zinc-blende GaAs (F-43m), Se on As's site next to a vacancy of As, in the lowest form on its migration path by hybrid DFT (HSE06) (remark: the pair may not be bound; a rival form or path lies close; the same calculation in r2SCAN missed its lab check) => relaxation volume of the defect with charge +2, electron chemical potential at the VBM -0.9 Å3, defect relaxation volume in charge state +2 at EF = E_CBM 36.6 Å3
a-Ga-Zn-O (cation ratio Ga:Zn = 2:1), Ga atom (bonded to 4 O; 3.44 Å from the defect) at an O vacancy holding two H (charge +2; as one H on metal and a hydroxyl; the missing O was bonded to 2 Ga and 2 Zn; nearest metals Ga at 1.7 Å, Ga at 2.3 Å, Zn at 2.4 Å, Zn at 2.5 Å and Ga at 3.5 Å) by HSE06 on r²SCAN geometries (remark: such values missed their lab check; a learned potential made the glass) => ⁷¹Ga quadrupolar coupling constant C_Q 23.2 MHz
HfI4 + GeH3 → HfI3 + GeH3I (abstraction, gas phase) by transition-state theory with Eckart tunneling on PW6B95-D3(BJ)//ωB97X-D3(BJ) (remark: not checked against measurements; part of the path wasn't followed, so the barrier may be higher; strong spin-orbit coupling is left out) => log10 k_HPL at 100 °C (k in cm³/molecule/s) -19.3, log10 k_HPL at 200 °C (k in cm³/molecule/s) -18.1, log10 k_HPL at 300 °C (k in cm³/molecule/s) -17.3, log10 k_HPL at 400 °C (k in cm³/molecule/s) -16.7
amorphous In-Zn oxide (In:Zn = 1:2), O atom (bonded to 4 Zn; to 1 In and 3 Zn without the defect; 3.96 Å from the defect) at interstitial H (charge -1; as a hydroxyl; nearest metals Zn at 2.4 Å, Zn at 2.4 Å, Zn at 2.4 Å, Zn at 2.4 Å and In at 2.5 Å) by DFT (r2SCAN) (remark: not checked against measurements; a learned potential made the glass; it may ionize in a larger cell; metals trap two of the electrons, and in HSE06 such forms are almost never as stable as charge +1; without the cell's charged background, about 0.2 eV higher per unit of positive charge; with the core hole its sign may differ) => O 1s binding energy shift in the initial-state approximation, relative to the O mean in the pristine film -0.27 eV, initial-state O 1s core-level shift (CLS) from the same atom's binding energy in the pristine structure -0.10 eV
TiSi2(001) (Strukturbericht C54, clean surface), surface Ti atom (bonded to 8 Si, and to Cl and W of the adsorbate; level with the adsorbate-free surface's top heavy atom; one of 2 alike) beside reacted WCl6 (split into Cl3W (on Si and Ti) and 3 × Cl (on Ti)), at a coverage of 0.64/nm² by PBEsol ΔSCF on r²SCAN+rVV10 geometries (remark: its lab check passed, but had no case like this; the thin slab distorts; the surface is metastable, as it has a lower form; its calibration, in a metal, may not carry over; other products may be lower) => Ti 2p3/2 core-level binding energy relative to EF (calibrated against one experimental peak) 453.95 eV
amorphous oxide with a metal composition of In:Ga:Zn = 1:4:1, Ga atom (bonded to 5 O; to 4 O without the defect; 1.63 Å from the defect) at an O vacancy (charge +2; the missing O was bonded to 2 Ga and 1 Zn; nearest metals Ga at 1.6 Å, Ga at 2.4 Å, Zn at 2.7 Å, Ga at 3.0 Å and Ga at 3.5 Å) by LAK on r²SCAN geometries (remark: such values missed their lab check; a learned potential made the glass; includes a lasting rearrangement of the glass) => ⁷¹Ga quadrupolar coupling constant C_Q 9.5 MHz
the reaction NH3* → NH2* + H* on Al/Ni-terminated NiAl(110) precovered with 6.4 NH per nm², 0.94 nm² cell by r²SCAN+rVV10//rev-vdW-DF2 (remark: the same calculation in rev-vdW-DF2 missed its lab check on clean surfaces' barriers) => reverse activation barrier from the separately adsorbed products 1.48 eV, energy of the activated complex relative to the reactant in the gas phase 0.35 eV, ΔEa,app (covered − clean), with gas-phase reference states 0.13 eV
a bilayer of α-In2Se3-type In2S3 (fourfold side down) on α-In2Se3-type In2S3 (fourfold side up) in AcBbA BcCaB stacking, at +2% biaxial strain, sites lettered from the bottom, anions in capitals by r²SCAN+rVV10 (remark: not checked against measurements; a layer's own planes slip at some shifts, so it may keep its form only by symmetry) => VBM with respect to the top-side vacuum level (at 0.35 of the way from Γ to M) -7.441 eV, layer-resolved VBM weight (layer 1, numbered bottom to top) 100 %, layer-resolved VBM weight (layer 2, numbered bottom to top) 0.00 %, EC(Γ) − E_vac,top -6.156 eV, layer-resolved CBM weight (layer 1, numbered bottom to top) 45 %, layer-resolved CBM weight (layer 2, numbered bottom to top) 55 %
short-circuited TaN(111)/Hf0.5Zr0.5O2(001)/TaN(111) capacitor with a polar Pca2_1 film and Ta-terminated electrodes, 8 cation planes thick, ordered alloy, rock-salt TaN strained to fit the film, abrupt single-domain model, polarization counted from cubic fluorite, with 1/2 O removed and 1/2 F added for each outermost cation at its top interface by PBEsol with a finer k-mesh on r²SCAN+rVV10 geometries (remark: not checked against measurements; an electrode reconstructed) => energy difference between polarization states (up minus down) -0.28 J m-2
TaSi2 (P6222, No. 180), iridium diffusion via vacancies, on the Si sublattice, in a pair with one Si vacancy by PBEsol on r²SCAN geometries (remark: not checked against measurements) => solute–vacancy binding energy (positive = attractive) 0.31 eV
gaseous BMe2(NC4H8), name: dimethyl(pyrrolidino)borane by G0W0@ωB97X-D3(BJ)//ωB97X-D3(BJ) => binding energy of occupied level 1 counted down from the HOMO, degenerate levels counted once 9.0 eV, binding energy of occupied level 2 counted down from the HOMO, degenerate levels counted once 10.7 eV, binding energy of occupied level 3 counted down from the HOMO, degenerate levels counted once 11.9 eV, binding energy of occupied level 4 counted down from the HOMO, degenerate levels counted once 12.1 eV, binding energy of occupied level 5 counted down from the HOMO, degenerate levels counted once 12.3 eV, binding energy of occupied level 6 counted down from the HOMO, degenerate levels counted once 13.2 eV
bromine loss from adsorbed SiBr3N(CH3)2 (SiBr3N(CH3)2* → SiBr2N(CH3)2* + Br*) on the Mo/Si-terminated (110) slab of tetragonal MoSi2 by r²SCAN+rVV10//rev-vdW-DF2 (remark: the same calculation in rev-vdW-DF2 missed its lab check; an adsorbate has partly split; further bonds break past the saddle) => energy barrier for the surface reaction from the adsorbed initial state 0.14 eV
polar orthorhombic HfO2 (Pca21, No. 29), hafnium-site lanthanum (La_Hf), overall spin moment 3 μB when the defect charge is +2, 2 μB when it is +1 by DFT (r2SCAN) (remark: the same atoms are lower as another defect; the spin is unsure; one charge would lose its carrier to a band; from an extrapolated curve; such values missed their lab check) => lattice relaxation energy in charge state +2, starting from the relaxed structure of charge state +1 0.67 eV, Huang–Rhys factor for lattice relaxation after the charge-state change +1 → +2, evaluated in charge state +2 21
a-In-Ga-O (cation ratio In:Ga = 2:1), O atom (bonded to 1 In and 2 Ga at 1.88 to 2.14 Å), quenched, defect-free, sample ID 4 by DFT (r2SCAN) (remark: such values missed their lab check; a learned potential made the glass) => oxygen-17 quadrupolar coupling C_Q 3.72 MHz, asymmetry parameter of the nuclear quadrupole interaction 0.56
outward diffusion of F at the Co/Si-terminated CoSi(100) surface, the most weakly bound atom of an adsorbed layer of 5.1 F atoms/nm² (4 per cell), with the others left on the surface, from its most stable site up to 2.15 Å deep to that on the surface by BEEF-vdW + harmonic transition-state theory on rescaled rev-vdW-DF2 geometries and vibrations (remark: not checked against measurements; the saddle leads to a state with another adatom moved) => log₁₀ k (T = 200 °C, k in s⁻¹) 12.6, log₁₀ k (T = 300 °C, k in s⁻¹) 12.6, log₁₀ k (T = 400 °C, k in s⁻¹) 12.7
bilayer of GaSe-type Ga2SSe (S-Ga-Ga-Se from the bottom) on GaS in AbbA CbbC stacking, stacking sequence read from the bottom up, capital letters denote anions, lattice-matched by strain by rev-vdW-DF2 (remark: not checked against measurements) => potential step (top vacuum minus bottom vacuum) 248.5 mV, ω_shear (rigid layers) 16.3 cm-1, layer-breathing mode (LBM) frequency for rigid layers 27.6 cm-1